Calculated properties

[r2SCAN] baddeleyite-type HfO2, sulfur dopant on an oxygen site paired with a lanthanum dopant on a hafnium site, charge -1, on the O site with 3 Hf at 2.04 to 2.14 Å, atom: O with 2 Hf at 1.97 to 2.09 Å and 1 La at 2.25 Å, 2.2 Å from the defect: QTAIM atomic charge of O in the ground state = -1.29 e, O Bader charge variation ΔQ with respect to the perfect lattice = 0.00 e
[HISS] corundum (Al2O3), silver dopant on an aluminum site, net spin 0 μB at charge +2 and 1 μB at charge +1 (remark: this method missed its lab check): (2+/+) charge transition level above the VBM = 1.07 eV, (2+/+) charge transition level below the CBM = 8.38 eV
[r²SCAN ΔSCF on r²SCAN+rVV10 geometries] unpassivated Si(111) surface in the 2×2 adatom–rest-atom structure, surface Si atom (bonded to 3 Si, and to Si of the adsorbate; 1.1 Å below the adsorbate-free surface's top heavy atom) beside reacted SiH2Cl2 (split into ClH2Si (on Si) and Cl (on Si)), coverage 0.65 per nm² (remark: its lab check passed, but had no case like this; the real surface's full reconstruction is left out; other products may be lower): Si 2p3/2 binding energy (referenced to the vacuum level of the adsorbate-free surface, calibrated to one measured line) = 104.13 eV, silicon 2p3/2 core-electron binding energy shift (ΔCEBE) from the same level in the substrate = 0.06 eV, initial-state part of BE(Si 2p3/2) − BE(substrate Si 2p3/2) = -0.13 eV, final-state contribution to the Si 2p3/2 core-level shift relative to the substrate peak = 0.19 eV
[RPBE//rev-vdW-DF2] reaction Ir(EtCp)(chd)* → Ir(cyclo[C(CHCH3)CHCHCHCH])(chd)* + H* on Ir(111) precovered with 5.6 CO per nm², 1.61 nm² cell, chd: 1,3-cyclohexadiene: transition-state destabilization relative to the clean surface, both energies referenced to the gas (positive = less stable) = 0.68 eV
[optB86b-vdW on r²SCAN geometries] Nb2N (P-31m), platinum dopant on a niobium site, rich limits set by the pure elements or spontaneous vacancies, ignoring other compounds (remark: not checked against measurements): solution energy of Pt under Nb-rich conditions, relative to bulk Pt = 2.39 eV, solution energy of Pt under N-rich conditions, relative to bulk Pt = 0.82 eV
[HSE06] rutile SnO2 (P42/mnm), N on O's site next to Zn on Sn's site, charge +2, spin 1/2, about C1 symmetry, nucleus: Sn with 6 O at 2.03 to 2.30 Å, 3.34 Å from the atom with the most spin (remark: the isotropic part lacks core polarization): a_iso(¹¹⁹Sn) = -44.9 MHz, ¹¹⁹Sn dipolar hyperfine coupling T (A∥ = a_iso + 2T) = -2.71 MHz
[rev-vdW-DF2] adsorbed Al 2-mer on clean rutile-type TiO2(110), unreacted with the surface (remark: the same calculation in r2SCAN+rVV10 missed its lab check; an atom lies within the surface; the lowest form lies wholly beneath the top layer; the two forms lie at unlike depths, so it's no preference of shape; depends on the slab's thickness): relative energy of the upright or heaped isomer with respect to the flat-lying isomer = 3.12 eV
[ωB97X-D3(BJ)] transition state of the gas-phase protolysis Pt(CH3)3Cp + HBr → Pt(CH3)2CpBr + CH4, singlet path, step 1 of 2: r(H–C) for the bond made in the reaction = 1.32 Å, Mayer bond order (MBO) of the H–C bond created during the reaction = 0.46
[RPBE on rescaled rev-vdW-DF2 geometries] Si/Ti-terminated C54-TiSi2(131) surface with one top-plane Si atom replaced by Hf, axes a < b < c (remark: the same calculation in rev-vdW-DF2 missed its lab check on pure metals): E_f(Hf_Si) with respect to solid Hf and Si = 1.17 eV, segregation energy E_seg with respect to the same type of site at a depth of 4.6 Å (negative if this site is favoured) = -0.09 eV
[HSE06 on r²SCAN geometries] InGaZnO4 with an amorphous structure, O atom (bonded to 2 In, 1 Ga and 1 Zn; 2.52 Å from the defect) at an O vacancy holding one H (charge -1; as H on metal; the missing O was bonded to 1 In, 2 Ga and 1 Zn; nearest metals Ga at 1.5 Å, Zn at 1.7 Å, In at 2.4 Å, Ga at 2.5 Å and Ga at 2.9 Å) (remark: such values missed their lab check; a learned potential made the glass; it may ionize in a larger cell; metals trap two of the electrons, and in HSE06 such forms are almost never as stable as charge +1; the sign means little, as η is near 1): ¹⁷O QCC (C_Q) = -4.11 MHz
[r²SCAN ΔSCF on r²SCAN+rVV10 geometries] bare β-Si3N4(0001), C atom (bonded to 3 H and C; C-C 1.52 Å) of intact adsorbed Ru(EtCp)2, coverage 0.67 per nm² (remark: its lab check passed, but had no case like this; the surface is metastable, as it has a lower form; partly dissociated, with a bond stretched by over 18%): C 1s binding energy (referenced to the vacuum level of the adsorbate-free surface, calibrated to one measured line) = 291.51 eV
[r²SCAN+rVV10 on r²SCAN geometries] GaN(0001), with H on three in four of the top Ga atoms, recoil ejection of H from the surface, kick along the outward normal to the H atom, which has 1 H-Ga bond to the surface and is outermost, 1.05 nm² cell at 0 K (remark: not checked against measurements): single-point removal energy of neutral H with no geometry optimization = 3.54 eV
[HSE06-D3//r²SCAN+rVV10] ZnEt2 adsorbed on bare diamond(100), with symmetric dimers (2×1), coverage 0.99 per nm², intact (remark: the same calculation in r2SCAN+rVV10 missed its lab check; at best metastable, as a reacted form is lower in r2SCAN+rVV10): adsorption energy, negative when adsorption is favourable = -0.93 eV
[r²SCAN+rVV10] GaAs(110) with OH and H coadsorbed one per site on all first-layer Ga and As atoms respectively, band of the O-H stretch of OH bonded to Ga (4 modes per cell) at the reacting site before the step O-H* + SiMe3(NMe2) → O-SiMe3* + HNMe2, 1.4 nm² cell: avg. bond length (stretching bonds) = 0.964 Å, axial component of the bond's Cartesian interatomic force constant = 49.4 eV/Å²
[rev-vdW-DF2 with spin-orbit coupling] single-layer ZrS2 stacked on polar single-layer CuGaP2Se6, √3×√3 on 1×1 cells, rotated by 30°, the polar layer strained to fit, the polar layer's dipole away from ZrS2, which lies on its side without the Cu (remark: not checked against measurements): VBM energy difference ΔE_VBM (ZrS2 minus polar layer) = -0.656 eV, E_V − E_vac for ZrS2 (E_vac taken beneath the polar layer) = -6.133 eV, CB offset of ZrS2 measured from the polar layer's CB edge = -0.350 eV, lowest conduction-band energy of ZrS2 referred to the vacuum on the polar-layer side of the heterostructure = -5.053 eV
[DD-PBE0 on HSE06 geometries] wurtzite AlN (P63mc), aluminum vacancy paired with a hafnium dopant on an aluminum site, charge 0, spin 1, about Cs symmetry, nucleus: Al with 4 N at 1.87 to 1.89 Å, 1.89 Å from the atom with the most spin, mean of 2 alike: aluminum-27 nuclear quadrupole coupling eQV_zz/h = 4.07 MHz, integrated spin magnetization in the atom's Voronoi volume = 0.003 electrons
[PBE0-D3(BJ)//ωB97X-D3(BJ)] the gas-phase ion-pair formation e⁻ + Ti(CH2Ph)Cl3 → Ti(CH2Ph)Cl2⁺ (rearranged) + Cl⁻ + e⁻ (remark: not checked against measurements): thermochemical threshold E_th(0 K) = 7.09 eV
[HSE06] Cl at an outer S lattice site in unsupported single-layer TiS3 (remark: such values missed their lab check): (+/0) charge transition level above the VBM = 0.56 eV, (+/0) charge transition level below the CBM = 0.54 eV, defect level ε(+1/0) with respect to the vacuum level = -5.21 eV
[r2SCAN] ordered In0.5Al0.5P (P-4m2), magnesium interstitial (remark: the guest may have taken a host atom's site): net atomic charge of Mg from Bader analysis, defect charge state 0 = 1.60 e
[HSE06] ordered Ga0.75Al0.25P (P-43m), titanium interstitial, an ordered alloy (remark: a lower state may be missing; this method missed its lab check on levels): zero-phonon line for electron capture in charge state +2 = 1.51 eV, d_FC (electron capture, initial charge state +2) = 0.15 eV, mean phonon energy of the q → q − 1 electron-capture transition with q = +2 = 36 meV, lower limit on the Huang–Rhys factor for electron capture by a center of charge +2 = 4.2, classical activation energy for non-radiative electron capture by a centre of charge +2 = 3.09 eV, emission peak energy for radiative electron capture in charge state +2 = 1.36 eV
[G0W0@ωB97X-D3(BJ)//ωB97X-D3(BJ)] gaseous V(OMe)4, name: tetramethoxovanadium (remark: not checked against measurements): BE of occupied level 1 (levels counted from the highest, degeneracies grouped) = 8.0 eV, BE of occupied level 2 (levels counted from the highest, degeneracies grouped) = 10.2 eV, BE of occupied level 3 (levels counted from the highest, degeneracies grouped) = 10.7 eV, BE of occupied level 4 (levels counted from the highest, degeneracies grouped) = 11.2 eV, BE of occupied level 5 (levels counted from the highest, degeneracies grouped) = 11.5 eV, BE of occupied level 6 (levels counted from the highest, degeneracies grouped) = 11.7 eV
[r2SCAN] TaN (P-6m2), vacancy-assisted lithium migration, on Ta's site, paired with a vacancy of Ta, rich limits set by the pure elements or spontaneous vacancies, ignoring other compounds (remark: this method missed its lab check; a structure wasn't relaxed in its final electronic state; diffusion in real samples may be far faster): diffusion activation energy at the equilibrium vacancy concentration under Ta-rich conditions = 5.66 eV, diffusion activation energy at the equilibrium vacancy concentration under N-rich conditions = 3.01 eV
[optB88-vdW//rev-vdW-DF2] reaction Ru(dmpd)2* → Ru(CH3C(CH)CHC(CH2)CH3)(dmpd)* + H* on Ru(10-15) precovered with 1.2 dmpd per nm², 1.69 nm² cell, dmpd: 2,4-dimethylpentadienyl (remark: the same calculation in rev-vdW-DF2 missed its lab check on clean surfaces' barriers): apparent activation energy relative to the gas-phase reactant = -2.84 eV, transition-state destabilization relative to the clean surface, both energies referenced to the gas (positive = less stable) = 1.53 eV
[HSE06 on r²SCAN geometries] SiC (F-43m), interstitial He at the C core of the Lomer edge dislocation, Burgers vector 1/2⟨110⟩, line along ⟨110⟩, glide plane (001), core structure: 5/7 ring, one defect per 12.3 Å of line (remark: the same calculation in r2SCAN missed its lab check in Si; the crystal between the cell's cores is strongly sheared): defect–dislocation binding energy at E_F = E_V + 0.34 eV, positive for attraction = 1.43 eV, defect–dislocation binding energy at E_F = E_V + 2.18 eV, positive for attraction = 1.43 eV